Computed values

crystal; space group; functional; result
triclinic AlMo₆S₈; P1; r2SCAN meta-GGA; "density 5.20 g/cc; ΔE vs. competing phases 27 meV atom⁻¹; atomisation energy per atom 4.91 eV atom⁻¹; electronic density of states at the Fermi level N(EF) 0.51 per eV per atom"
tetragonal CsPt₅GaPb₂; P4/mmm; r²SCAN+rVV10; "density 13.00 g/cc; atomisation energy per atom 4.87 eV atom⁻¹; electronic density of states at the Fermi level N(EF) 0.45 per eV per atom"
Bi2ZnO4; Pbcn; r²SCAN+D4; density 8.09 g/cc
tetragonal LaIrAs; I4₁md; r²SCAN+rVV10; "density 10.26 g/cc; ΔE vs. competing phases 66 meV atom⁻¹; atomisation energy per atom 6.12 eV atom⁻¹; electronic density of states at the Fermi level N(EF) 0.51 per eV per atom"
rhombohedral Sr₃MgZrO₆; R3̄c; r2SCAN meta-GGA; "density 5.16 g/cc; ΔE vs. competing phases 41 meV atom⁻¹; atomisation energy per atom 5.93 eV atom⁻¹"
monoclinic Cd₄SiTe₆; Cc; r²SCAN+rVV10; "density 5.81 g/cc; ΔE vs. competing phases 9 meV atom⁻¹; atomisation energy per atom 2.68 eV atom⁻¹"
orthorhombic La₅Ni₂Ir₃; Immm; r²SCAN+rVV10; "density 9.61 g/cc; ΔE vs. competing phases 38 meV atom⁻¹; atomisation energy per atom 5.93 eV atom⁻¹; electronic density of states at the Fermi level N(EF) 0.57 per eV per atom"
trigonal YAl₂Si₂; P3̄m1; r2SCAN meta-GGA; "density 3.31 g/cc; ΔE vs. competing phases -14 meV atom⁻¹; atomisation energy per atom 4.55 eV atom⁻¹; electronic density of states at the Fermi level N(EF) 0.31 per eV per atom"
V8Al4C3N; P-3m1; r2SCAN meta-GGA; "density 5.00 g/cc; ΔE vs. competing phases 9 meV atom⁻¹; atomisation energy per atom 5.63 eV atom⁻¹; electronic density of states at the Fermi level N(EF) 0.58 per eV per atom"
LaPdGa2; Cmcm; r2SCAN meta-GGA; "density 7.88 g/cc; ΔE vs. competing phases 53 meV atom⁻¹; atomisation energy per atom 4.23 eV atom⁻¹; electronic density of states at the Fermi level N(EF) 0.63 per eV per atom"
tetragonal NdRh₂Ge₂; I4/mmm; r2SCAN meta-GGA; "density 9.10 g/cc; ΔE vs. competing phases -65 meV atom⁻¹; electronic density of states at the Fermi level N(EF) 0.54 per eV per atom"
rhombohedral CoAlO₃; R3c; r2SCAN meta-GGA; "density 5.24 g/cc; ΔE vs. competing phases 12 meV atom⁻¹; atomisation energy per atom 5.67 eV atom⁻¹"
monoclinic PbHfF₈; C2/m; r²SCAN+rVV10; "density 6.63 g/cc; atomisation energy per atom 4.71 eV atom⁻¹"
β2-Na₂ThF₆; -; r2SCAN meta-GGA; "density 5.54 g/cc; ΔE vs. competing phases -34 meV atom⁻¹; atomisation energy per atom 5.32 eV atom⁻¹"
NaZnZr2F11; C2/m; r2SCAN meta-GGA; "density 3.74 g/cc; ΔE vs. competing phases 4 meV atom⁻¹; atomisation energy per atom 5.21 eV atom⁻¹"
orthorhombic Ca₂TiS₄; Cmm2; r2SCAN meta-GGA; density 2.51 g/cc